Simulation summary

According to SevenNet-l3i5 (machine-learned potential), Ni2LaCaSi4 (space group Amm2) (ε_biax = +2% in the (100) plane) has a total energy per atom referenced to zero strain of 6.474 meV/atom and an average in-plane stress (σxx + σyy)/2 (tensile > 0) of 2.844 GPa.
According to DFT (LDA), AlGaS2Se (space group Cm) (under uniaxial strain of +2.4% in the [010] direction) has a total energy per atom referenced to zero strain of 3.356 meV/atom and an axial stress under uniaxial loading (tensile positive) of 2.143 GPa.
According to r²SCAN-L, AlScN2 (space group C2/m) (+3% biaxial strain in the (100) plane) has a total energy per atom referenced to zero strain of 27.39 meV/atom and an average in-plane stress (σxx + σyy)/2 (tensile > 0) of 14.47 GPa.
At the BEEF-vdW level, CdPb3Te4 (space group Pmmm) (ε_biax = +2% in the (001) plane) shows a total energy per atom referenced to zero strain of 5.819 meV/atom and an average in-plane stress (σxx + σyy)/2 (tensile > 0) of 1.338 GPa.